First-principles data

Compound, Space group, Method, Result
Cd₃Cl₂O₆Te₂, "C2/m, no. 12", r2SCAN+rVV10, principal component of the electric field gradient at the tellurium site -42.2 ×10²¹ V/m²; asymmetry parameter η of the Te EFG tensor 0.26; principal component of the electric field gradient at the chlorine site -5.13 ×10²¹ V/m²; asymmetry parameter η of the Cl EFG tensor 0.36; abs(C_Q) for Cl 10.1 MHz; maximum chlorine nuclear quadrupole resonance (NQR) frequency 5.17 MHz
Sr2Ir3ZnGe4, P-4m2, r2SCAN meta-GGA, principal component of the electric field gradient at the strontium site 2.99 ×10²¹ V/m²; asymmetry parameter η of the Sr EFG tensor 0.64; abs(C_Q) for Sr 22.1 MHz; maximum strontium nuclear quadrupole resonance (NQR) frequency 3.55 MHz; principal component of the electric field gradient at the zinc site 1.56 ×10²¹ V/m²; asymmetry parameter η of the Zn EFG tensor 0.00
Ca₂O₁₈Ru₇, "P1̄, no. 2", r2SCAN meta-GGA, principal component of the electric field gradient at the calcium site -2.70 ×10²¹ V/m²; asymmetry parameter η of the Ca EFG tensor 0.70; abs(C_Q) for Ca 2.66 MHz; maximum calcium nuclear quadrupole resonance (NQR) frequency 0.541 MHz
Ru₂Y₁₃, "P1̄, no. 2", r2SCAN meta-GGA, principal component of the electric field gradient at the ruthenium site -1.27 ×10²¹ V/m²; asymmetry parameter η of the Ru EFG tensor 0.79; abs(C_Q) for Ru 14.1 MHz; maximum ruthenium nuclear quadrupole resonance (NQR) frequency 3.86 MHz
TaWMo6, P4/mmm, r2SCAN meta-GGA, principal component of the electric field gradient at the tantalum site 1.16 ×10²¹ V/m²; asymmetry parameter η of the Ta EFG tensor 0.00; abs(C_Q) for Ta 89.1 MHz; maximum tantalum nuclear quadrupole resonance (NQR) frequency 19.1 MHz; principal component of the electric field gradient at the tungsten site -1.04 ×10²¹ V/m²; asymmetry parameter η of the W EFG tensor 0.00
CoMnCr4S8, F-43m, r2SCAN meta-GGA, principal component of the electric field gradient at the cobalt site 0.00 ×10²¹ V/m²; principal component of the electric field gradient at the manganese site 0.00 ×10²¹ V/m²; principal component of the electric field gradient at the chromium site -0.79 ×10²¹ V/m²; asymmetry parameter η of the Cr EFG tensor 0.00; abs(C_Q) for Cr 2.86 MHz; maximum chromium nuclear quadrupole resonance (NQR) frequency 1.43 MHz
B₂CaH₈, "P4₂/m, no. 84", r2SCAN meta-GGA, principal component of the electric field gradient at the calcium site 1.72 ×10²¹ V/m²; asymmetry parameter η of the Ca EFG tensor 0.86; abs(C_Q) for Ca 1.69 MHz; maximum calcium nuclear quadrupole resonance (NQR) frequency 0.334 MHz; principal component of the electric field gradient at the boron site -0.149 ×10²¹ V/m²; asymmetry parameter η of the B EFG tensor 0.17
Ca2BrCl3, R-3m, r2SCAN+rVV10, principal component of the electric field gradient at the bromine site -1.13 ×10²¹ V/m²; asymmetry parameter η of the Br EFG tensor 0.00; abs(C_Q) for Br 8.45 MHz; maximum bromine nuclear quadrupole resonance (NQR) frequency 4.22 MHz; principal component of the electric field gradient at the chlorine site -1.99 ×10²¹ V/m²; asymmetry parameter η of the Cl EFG tensor 0.24
NpRu₂, "Fd3̄m, no. 227", r2SCAN meta-GGA, principal component of the electric field gradient at the neptunium site 0.00 ×10²¹ V/m²; principal component of the electric field gradient at the ruthenium site -6.80 ×10²¹ V/m²; asymmetry parameter η of the Ru EFG tensor 0.00; abs(C_Q) for Ru 75.6 MHz; maximum ruthenium nuclear quadrupole resonance (NQR) frequency 22.7 MHz
Ag₂Au₃, "P4/m, no. 83", r2SCAN meta-GGA, principal component of the electric field gradient at the silver site -1.93 ×10²¹ V/m²; asymmetry parameter η of the Ag EFG tensor 0.69
CoNi₂Sc₄, "R3̄m, no. 166", r2SCAN meta-GGA, principal component of the electric field gradient at the cobalt site 0.68 ×10²¹ V/m²; asymmetry parameter η of the Co EFG tensor 0.47; abs(C_Q) for Co 6.91 MHz; maximum cobalt nuclear quadrupole resonance (NQR) frequency 1.45 MHz; principal component of the electric field gradient at the nickel site -0.84 ×10²¹ V/m²; asymmetry parameter η of the Ni EFG tensor 0.22
As₃Pd₄Se₅, "R3, no. 146", r2SCAN meta-GGA, principal component of the electric field gradient at the arsenic site 14.6 ×10²¹ V/m²; asymmetry parameter η of the As EFG tensor 0.12; abs(C_Q) for As 110 MHz; maximum arsenic nuclear quadrupole resonance (NQR) frequency 55.1 MHz